Calculated properties

At the LDA+U level, monoclinic Cu2SO4 [P2/c] shows a calculated lowest direct bandgap of 1.516 eV.
At the PET-OMat-S (machine-learned potential) level, trigonal Co2Al2Ge [P-3m1] shows an enthalpy of formation of -0.42 eV/atom.
According to OFR2, trigonal Ti2Nb3CrN6 [P3m1] has a total magnetic moment per atom of 0.18 Bohr magnetons per atom.
At the CHGNet 0.3.0 (machine-learned potential) level, Ti2Co3Ni2Al3 [P4mm] (+1.5% uniaxial strain along [100]) shows a total energy per atom referenced to zero strain of 0.366 meV per atom and a uniaxial stress (tension positive) of 0.650 GPa.